First-principles data

We ran SOGGA on W$_3$MoS$_4$Te$_4$ (space group #8) (remark: doubtful: it includes the strain energy of another functional's geometry) and found that its formation energy is -0.52 eV per atom.
We ran r2SCAN on K$_4$Cu$_2$SbBi (space group #38) and found that its lattice constant a is 6.305 angstrom, its unit-cell parameter b is 10.64 angstrom, its unit-cell edge length c is 7.933 angstrom, its mass per unit volume is 3.834 g/cc, its average nearest-neighbor distance ⟨d$_{NN}$⟩ is 3.022 angstrom and its mean Cu–neighbor distance (3 nearest neighbors) is 2.620 angstrom.
When Bi substituting for Se (3-fold site) in KCuZrSe3 (space group Cmcm) (1 in 18) is calculated with r2SCAN, the ΔE$_{sub}$ is 3.02 eV.
We ran r2SCAN on germylrubidium (space group #11) and found that its hole eff. mass (directional harmonic avg.) is 1.106 m_0, its arithmetic mean of the Voigt and Reuss shear moduli is 7.06 GPa, its E$_{VRH}$ is 17.67 GPa, its ν$_{VRH}$ is 0.251, its longitudinal sound velocity v$_l$ (polycrystalline) is 2.740 km s⁻¹ and its polycrystalline transverse sound velocity is 1.579 km s⁻¹.
When a tantalum dopant on a tungsten site (Ta$_{W}$) (5-fold site) in triclinic La$_2$W$_2$O$_9$ (on 1 of 4 sublattice sites) is calculated with PBEsol, the total spin moment per cell is 1 μB and the max. atomic spin moment m$_s$ is 0.372 μB.
We ran HSE06 on the (110) Pt$_4$PdZn$_5$ surface (space group #123) (4.0 Å thick film) and found that its calculated bandgap is 0.00 eV.
We ran MS0 on a neutral titanium-on-bismuth antisite defect (Ti$_{Bi}$) in Ti$_4$BiN$_2$S (space group #187) (relative to the pure elements, supercell of 32 atoms) (remark: doubtful: it includes the strain energy of another functional's geometry) and found that its E$_{form}$ is 0.03 eV.
We ran WC on Ca2Zn2S3O (space group Pmm2) and found that its atomic volume is 17.6 Å³ per atom.